[r²SCAN] melt-quenched amorphous InGaZnO4 (quench rate 270 K/ps), Zn atom (bonded to 4 O; to 5 O without the defect; 3.60 Å from the defect) at an O vacancy (charge +2; the missing O was bonded to 1 Ga and 2 Zn; nearest metals Zn at 2.2 Å, Zn at 2.4 Å, Ga at 2.5 Å, Ga at 2.7 Å and Ga at 2.7 Å) (remark: not checked against measurements; a learned potential made the glass; includes a lasting rearrangement of the glass; without the cell's charged background, about 0.2 eV higher per unit of positive charge; with the core hole its sign may differ): Zn 1s XPS binding energy shift (initial-state approximation) referenced to the mean of all Zn sites in the defect-free film = 0.40 eV, defect-induced initial-state shift in the Zn 1s binding energy of the same atom = 0.41 eV